First-principles data

RPBE run on BaAu3Ga4 (space group #123) finished: E_f = -0.45 eV atom⁻¹
HSE06 run on YAsSe2Te, atomically thin sheet (remark: doubtful) finished: ionisation energy = 7.17 eV
r²SCAN+rVV10 run on GaInNAs (space group #160), at a pressure of 3 GPa finished: V/N = 17.2 Å³ per atom
HSE06 run on CuSbOSe (space group R3m) finished: theoretical band gap = 1.04 eV